Calculations on langbeinite K₂Ni₂(SO₄)₃ with r2SCAN+U yield an electrons per atom (filled shells, K 3p) of 6.0, a band centre from the valence band top (filled shells, K 3p) of -11.29 eV, an electrons per atom (filled shells, Ni 3d) of 8.2, a band centre from the valence band top (filled shells, Ni 3d) of -2.35 eV, an electrons per atom (filled shells, S 3p) of 1.2 and a band centre from the valence band top (filled shells, S 3p) of -6.25 eV.
Calculations on monoclinic Bi₄V₂O₁₁ in P2₁ with DFT-r2SCAN yield an energy above hull of 58 meV/atom, a cohesive energy of 4.75 eV/atom, a density of 6.43 g/cm³ and a formation energy with spin-orbit coupling of -1.722 eV/atom.
With DFT-r2SCAN, we obtain for PdAu4 in C2/m a mean Bader basin volume (Pd) of 15.5 Å³ and a mean Bader basin volume (Au) of 17.5 Å³.
Calculations on YAuZn in P-62m with DFT-r2SCAN yield a unscreened plasma energy of free electrons of 4.21 eV, a least unscreened plasma energy over polarisations of 3.54 eV, a sunlight absorbed by an opaque piece of 38 %, a daylight through a 10 nm film of 22 % and a mean interband ε2 from 800 to 2500 nm of 34.
Calculations on monoclinic La₂GaSn in P2₁/m with DFT-r2SCAN yield a mean Bader basin volume (La) of 27.1 Å³, a mean Bader basin volume (Ga) of 30.1 Å³ and a mean Bader basin volume (Sn) of 36.9 Å³.
Calculations on Ba2PH in P21/c with r2SCAN+rVV10 yield a bulk modulus of 33 GPa.
With r2SCAN+U, we obtain for triclinic Bi₁₇W₃O₃₃ in P1 an energy of formation of -1.53 eV/atom.
Calculations on monoclinic ZrRhSi in P2₁/m with DFT-r2SCAN yield a states at the Fermi level per eV per atom of its element (Zr 4d) of 0.72, a states at the Fermi level per eV per atom of its element (Rh 4d) of 0.60 and a states at the Fermi level per eV per atom of its element (Si 3p) of 0.28.